According to rev-vdW-DF2, CH3C(O)CHCCH2* on Mo(321) (remark: this method missed its lab check on binding energies) has a ΔG_ads (harmonic approximation, 200 °C, 10 Pa) of -3.14 eV, a ΔG_ads (harmonic approximation, 300 °C, 10 Pa) of -2.82 eV and a ΔG_ads (harmonic approximation, 400 °C, 10 Pa) of -2.49 eV. According to optB88-vdW//rev-vdW-DF2, NO* on Ru(10-11) (remark: the same calculation in rev-vdW-DF2 missed its lab check on binding energies) has a ΔG_ads (harmonic approximation, 200 °C, 10 Pa) of -1.72 eV, a ΔG_ads (harmonic approximation, 300 °C, 10 Pa) of -1.45 eV and a ΔG_ads (harmonic approximation, 400 °C, 10 Pa) of -1.19 eV. According to optB88-vdW//rev-vdW-DF2, SiBr2I2 adsorbate on the silicon-terminated (112) face of tetragonal-phase MoSi2 (remark: the same calculation in rev-vdW-DF2 missed its lab check on binding energies; an adsorbate has partly split) has a ΔG_ads (harmonic approximation, 200 °C, 10 Pa) of -0.67 eV, a ΔG_ads (harmonic approximation, 300 °C, 10 Pa) of -0.42 eV and a ΔG_ads (harmonic approximation, 400 °C, 10 Pa) of -0.16 eV. At the r2SCAN+rVV10//rev-vdW-DF2 level, the CH3I adsorbate on the Ni/Si-terminated NiSi(111) facet (remark: the same calculation in rev-vdW-DF2 missed its lab check on binding energies) shows a ΔG_ads (harmonic approximation, 200 °C, 10 Pa) of 0.40 eV, a ΔG_ads (harmonic approximation, 300 °C, 10 Pa) of 0.62 eV and a ΔG_ads (harmonic approximation, 400 °C, 10 Pa) of 0.83 eV. According to rev-vdW-DF2, Al(CH3)F2 adsorbed on Rh(111) (remark: this method missed its lab check on binding energies; some starts fell apart, so it may be short-lived) has a ΔG_ads (harmonic approximation, 200 °C, 10 Pa) of 0.07 eV, a ΔG_ads (harmonic approximation, 300 °C, 10 Pa) of 0.33 eV and a ΔG_ads (harmonic approximation, 400 °C, 10 Pa) of 0.57 eV. According to r2SCAN+rVV10//rev-vdW-DF2, CH2CHCHCH2 adsorbed on N/Ti-terminated TiN(100) (remark: the same calculation in rev-vdW-DF2 missed its lab check on binding energies) has a ΔG_ads (harmonic approximation, 200 °C, 10 Pa) of -0.22 eV, a ΔG_ads (harmonic approximation, 300 °C, 10 Pa) of 0.05 eV and a ΔG_ads (harmonic approximation, 400 °C, 10 Pa) of 0.33 eV. At the RPBE//rev-vdW-DF2 level, CuCl* on Cu(111) (remark: the same calculation in rev-vdW-DF2 missed its lab check on binding energies) shows a ΔG_ads (harmonic approximation, 200 °C, 10 Pa) of -0.51 eV, a ΔG_ads (harmonic approximation, 300 °C, 10 Pa) of -0.28 eV and a ΔG_ads (harmonic approximation, 400 °C, 10 Pa) of -0.05 eV.